Computed values

[r²SCAN+rVV10] unsupported (010) nanosheet comprising 5 cationic layers of orthorhombic Pca21-HfO2, uncapped clean surfaces, c-axis polar (remark: not checked against measurements; it may have no barrier to the lower form; only metastable; the k-mesh can miss a band edge): electron affinity (from the bulk band edge, face with the higher vacuum level) = 2.83 eV, electron affinity (from the bulk band edge, face with the lower vacuum level) = 2.76 eV
[r²SCAN+rVV10] a free-standing (110) film of 8 cation layers cut from monoclinic (P21/c) Hf0.5Zr0.5O2, Hf and Zr in alternate planes, bare (remark: not checked against measurements; the k-mesh can miss a band edge): electron affinity (from the bulk band edge, face with the higher vacuum level) = 1.83 eV, electron affinity (from the bulk band edge, face with the lower vacuum level) = 1.79 eV
[one-shot HSE06 on r²SCAN+rVV10 orbitals and geometries] unsupported (011) nanosheet comprising 8 cationic layers of orthorhombic Pca21-ZrO2, polar c axis, coverage of 1 HF per 38 Å² on each face (remark: not checked against measurements; it may have no barrier to the lower form; sensitive to the arrangement of H; only metastable; the k-mesh can miss a band edge): electron affinity (from the bulk band edge, polarization's positive face) = 2.17 eV, electron affinity (from the bulk band edge, polarization's negative face) = 3.97 eV
[one-shot HSE06 on r²SCAN+rVV10 orbitals and geometries] free-standing TiO2 in the rutile structure (P42/mnm, (110) slab, thickness = 4 cation layers), 2×1 surface supercell (38 Å²), each surface carrying 2 substitutional NH on O sites (remark: not checked against measurements; sensitive to the arrangement of H; one-shot gaps come out too wide in this compound; the k-mesh can miss a band edge): electron affinity (from the bulk band edge, mean of both faces) = 2.71 eV
[r²SCAN+rVV10] freestanding (0001)-oriented α-Al2O3 (corundum structure, R-3c) film 8 cation layers thick, 2 adsorbed HF per face per 20 Å² surface unit cell, indices based on a 4.8 × 4.8 × 13.0 Å unit cell (remark: not checked against measurements; sensitive to the arrangement of H; the k-mesh can miss a band edge): electron affinity (from the bulk band edge, face with the higher vacuum level) = 0.16 eV, electron affinity (from the bulk band edge, face with the lower vacuum level) = -1.33 eV